Calculated properties

YNbN2 in R3m / r2SCAN / shear modulus: 150 GPa / Young's modulus: 371 GPa
VFeRuAl in F-43m / r2SCAN / shear modulus: 144 GPa / Young's modulus: 362 GPa
Ga2S3 in Imm2 / r2SCAN+rVV10 / shear modulus: 26 GPa / Young's modulus: 65 GPa
CrMnSi4 in P6222 / r2SCAN / shear modulus: 97 GPa / Young's modulus: 250 GPa
GeRuO4 in Cmmm / LDA / shear modulus: 120 GPa / Young's modulus: 312 GPa
LaPrFeN2 in Pnma / r2SCAN / shear modulus: 68 GPa / Young's modulus: 171 GPa
Ca2Mg3In in R-3m / r2SCAN / shear modulus: 25 GPa / Young's modulus: 60 GPa
GaCrSe2 in R-3m / r2SCAN / shear modulus: 34 GPa / Young's modulus: 83 GPa